Simulation summary

## ZrO2, thin (101)-oriented layer, about 15 Å thick, with S for the outermost O
r²SCAN+D3(BJ) results
ionization energy: 7.42 eV

## Ti4O5(100) surface (space group No. 87), 10.0 Å film
DFT-PBE results
⟨dNN⟩: 2.000 Å
film thickness t from the outermost nuclear positions: 9.175 Å
shortest nearest-neighbor distance: 1.897 Å

## IrCu2Al3 (space group No. 65)
PET-OMat-S (machine-learned potential) results
volume: 13.4 Å³ per atom

## TiSnS4 (space group No. 12)
PBE+D3(BJ) results
average spacing between neighboring layers: 5.574 Å

## TiNiSi2(100) surface (space group No. 59), 3.8 Å film
DFT-PBEsol results
⟨dNN⟩: 2.329 Å
film thickness t from the outermost nuclear positions: 2.332 Å
shortest nearest-neighbor distance: 2.245 Å

## InAg (space group No. 123)
PW91 results
remark: doubtful: it includes the strain energy of another functional's geometry
mixing enthalpy (reference states: In and Ag, both in space group I4/mmm): 18.14 meV atom⁻¹

## rock-salt ZrN (space group Fm-3m), neutral N vacancy, 32-atom cell, N-rich
vdW-DF-cx results
remark: doubtful: it includes the strain energy of another functional's geometry
formation energy: 3.71 eV

## Cs5ClBr4 (space group No. 87)
PET-OMAD-S (machine-learned potential) results
elastic tensor component C44: 3.14 GPa